Calculated properties

Crystal; Symmetry; Method; Remark; Result
NaCuMgTe2; P3m1; r²SCAN+rVV10; -; net moment 0.0 μB per atom
Sr₂MgN₂; I4/mmm, no. 139; r2SCAN; -; net moment 0.0 μB per atom
Mn3Pd9In3Al; Pm-3m; r2SCAN; -; energy of formation -0.6 eV per atom
(01-18)-oriented Pb₄SeS₃ surface; R-3m, no. 166; r2SCAN; -; surface energy 0.2 J/m²
La₈Sc₇SbO₂₄; P-1, no. 2; HSE06; -; "calculated band gap with spin-orbit coupling 3.16 eV; density 5.92 g/cm³; energy above competing phases 59 meV/atom"
RuIr₂Si₂; P-3m1, no. 164; r2SCAN; -; "shear modulus 109 GPa; Young's modulus 285 GPa"
CaSb₂Te₄; R-3m, no. 166; r²SCAN+rVV10; -; "density 5.72 g/cm³; energy above competing phases 39 meV/atom; cohesive energy 3.15 eV/atom"
Sr₆Mn₃FeO₁₄; Amm2, no. 38; r2SCAN; the magnetic order is undecided; "largest atomic moment 3.09 μB; magnetisation 0.28 T; size of the spin polarisation at Fermi level 100 %; lead of parallel spins over the best other order -37 meV per magnetic atom"